Computed values

HSE06 (relaxed in HSE06) gives O_i defect in amorphous Ga-Zn oxide, cation ratio Ga:Zn = 1:2 (remark: a learned potential made the glass; not checked against measurements; it may sooner change its charge at most sites; a lower hop is often missed) a standard deviation over sites of the lowest single-hop barrier (charge 0, the O-O bond passes to another pair of O) of 0.33 eV.

HSE06 (relaxed in HSE06) predicts that O_i in a-In-Ga-Zn-O (In:Ga:Zn = 1:3:6) (remark: a learned potential made the glass; not checked against measurements; it may sooner change its charge at most sites; a lower hop is often missed) has a standard deviation over sites of the lowest single-hop barrier (charge 0, the O-O bond passes to another pair of O) of 0.32 eV.

HSE06 gives interstitial H in amorphous In-Nb oxide (In:Nb = 5:1) (remark: a learned potential made the glass; not checked against measurements; only 4 of 12 sites gave a value; in r2SCAN it would probably ionise first at some sites) an inter-site standard deviation of the lowest single-step barrier, metal-bound H to hydroxyl, charge -1 of 0.32 eV.

HISS predicts that chlorine substituting for oxygen in amorphous indium gallium zinc oxide (In:Ga:Zn = 3:1:1) (remark: a learned potential made the glass; not checked against measurements; a lower hop is often missed; one hop doesn't show how mobile it is) has a σ(Em,min) over sites, Cl single hop, q = +1 of 0.86 eV.

HSE06 (relaxed in HSE06) predicts that Cl_i in a-In-Ga-Zn-O (In:Ga:Zn = 1:2:1) (remark: a learned potential made the glass; not checked against measurements; a lower hop is often missed; one hop doesn't show how mobile it is) has a σ(Em,min) over sites, Cl single hop, q = -1 of 0.94 eV.

HSE06 (relaxed in HSE06) gives H_i defect in amorphous In-Si oxide, cation ratio In:Si = 5:1 (remark: a learned potential made the glass; not checked against measurements) a standard deviation across sites of the minimum activation energy for a single proton jump to another O, in the +1 charge state of 0.29 eV.

r2SCAN gives O_i defect in amorphous In-Zn oxide, cation ratio In:Zn = 1:1 (remark: a learned potential made the glass; not checked against measurements; it may sooner change its charge at most sites; a lower hop is often missed) a standard deviation over sites of the lowest single-hop barrier (charge 0, the O-O bond passes to another pair of O) of 0.11 eV.